Calculated properties

formula & space group & case & functional & remark & result \\
\hline
Rh2SrAs2(0 0 1) & I4/mmm & terminated by a half-occupied layer of Sr, with As beneath & DFT-r2SCAN & - & tensile surface stress averaged over directions 0.7 N/m \\
TaO(PO4) & Pnma & O vacancy, site 4a at 0 0 0 & r2SCAN with HSE06 band edges & further charges may be stable; By its imaginary polar vibration the perfect crystal would distort at 0 K, and these numbers are for the undistorted form & zero phonon line (hole capture at charge +1) 3.54 eV; relaxation energy (hole capture at charge +1) 1.20 eV; mean phonon energy (hole capture at charge +1) 102 meV; classical barrier to nonradiative capture (hole capture at charge +1) 1.15 eV; emission peak if radiative (hole capture at charge +1) 2.35 eV; emission width at 300 K (hole capture at charge +1) 0.84 eV \\